DFT results

| Compound | Space group | Case | Theory | Remark | Result |
|---|---|---|---|---|---|
| trigonal CsNaHgF6(11-20) surface | P312 | 11.8 Å film | DFT (r2SCAN) | doubtful: it includes the strain energy of another functional's geometry | surface energy 0.26 J/m2 |
| rhombohedral Y4Pd2Ag(10-11) surface | R-3m | 4.2 Å film | BLYP | doubtful: it includes the strain energy of another functional's geometry | surface energy 0.85 J/m2 |
| α-NiS | P6_3/mmc | sulfur-site phosphorus, under -1.5% of biaxial strain in the (0001) plane, 16.7% P | DFT-PBEsol | - | density of states within about 0.4 eV of the Fermi level 0.626 states/eV per atom |
| monoclinic C2NH8Br | P2_1/m | bromine-site selenium, 1 in 4 | DFT (LDA) | - | net spin moment of the cell 1 μB; largest spin moment on one atom 0.769 μB |
| RhCo4 | R-3m | (10-11) surface, 4.4 Å film | optB88-vdW | doubtful: it includes the strain energy of another functional's geometry | surface energy 2.79 J/m2 |
| triclinic Li4H16As3PC4O12 | P1 | - | HSE06+D3 | - | computed band gap 6.56 eV |
| SnAs | - | slab model of the (10-10) surface, about 10 Å thick, with Au for the outermost As | DFT (LDA) | doubtful | density of states within about 0.2 eV of the Fermi level 0.285 states/eV per atom |
| orthorhombic Mn2Zn5Ga | Pbam | gallium-site mercury, 1 in 4 | DFT-PBEsol | - | density of states within about 0.4 eV of the Fermi level 0.496 states/eV per atom; spin polarisation near the Fermi level -14.05 %; net spin moment of the cell 20.03 μB; largest spin moment on one atom 2.780 μB |